Simulation summary

Calculations on cubic Ir$_{6}$Al$_{2}$B (iridium aluminum boride) (Fm$\bar{3}$m) with TM yield an electronic density of states near the Fermi level (within about 0.2 eV) of 0.547 states/eV per atom.

Calculations on tetragonal intermetallic Ga$_{4}$Pb (I4/m) (on the lattice of Al4Pb) with r2SCAN meta-GGA yield an electronic density of states near the Fermi level (within about 0.2 eV) of 0.390 states/eV per atom.

Calculations on rhombohedral intermetallic TiTa$_{4}$ (R$\bar{3}$m) (-1.2% biaxial strain in the (0001) plane) with HSE06 hybrid DFT yield an electronic density of states near the Fermi level (within about 0.2 eV) of 1.064 states/eV per atom, a strain energy of 6.017 meV per atom and a mean in-plane stress σ$_{∥}$ (positive = tensile) of -4.379 GPa.

With GGA-PBEsol, we obtain for PdCuSbO (P4/nmm) an electronic density of states near the Fermi level (within about 0.2 eV) of 0.575 states/eV per atom, a shear modulus (VRH average) of 11.36 GPa, a Hill Young's modulus E$_{H}$ of 32.70 GPa, an elastic stiffness c11 of 137.8 GPa, an elastic stiffness c12 of 116.1 GPa and an elastic stiffness c13 of 65.01 GPa.

With HSE06 hybrid DFT, we obtain for orthorhombic intermetallic ScRhAgAu (Pmmm) an electronic density of states near the Fermi level (within about 0.2 eV) of 0.113 states/eV per atom.

With GGA-PBEsol, we obtain for tetragonal intermetallic SrMgZnGa$_{2}$ (I$\bar{4}$m2) (at 2 GPa) an electronic density of states near the Fermi level (within about 0.2 eV) of 0.410 states/eV per atom.

Calculations on rhombohedral Hf$_{3}$Al$_{2}$B$_{4}$ (hafnium aluminum boride) (R32) (-0.8% uniaxial strain along [1-100]) with DFT-LDA yield an electronic density of states near the Fermi level (within about 0.2 eV) of 0.126 states/eV per atom, a strain energy of 0.727 meV per atom and a uniaxial stress (tension positive) of -2.437 GPa.

With BEEF-vdW, we obtain for Au2AgCu (Immm) an electronic density of states near the Fermi level (within about 0.2 eV) of 0.295 states/eV per atom, a mean Fermi velocity ⟨v$_{F}$⟩ of 10.64 10⁵ m/s, a free-carrier plasma energy averaged over all directions of 8.311 eV and a direction-averaged ρλ of 8.978 10⁻¹⁶ Ω m².